{"formula": "3C-SiC", "sg": "F-43m", "case": "interstitial Co, in the lowest form on its migration path", "xc": "PBEsol", "remark": "not checked against measurements", "relaxation volume in charge state 0 [Å3]": 8.1}
{"formula": "monoclinic HfO2", "sg": "P21/c", "case": "Ru on Hf's site, in its lowest form at each charge", "xc": "HSE06", "remark": "not checked against measurements", "Ω_rel for q = +1 with E_F at the valence-band maximum [Å3]": -2.7, "relaxation volume ΔV_rel of the +1 charge state, Fermi energy at the conduction band edge [Å3]": -2.6}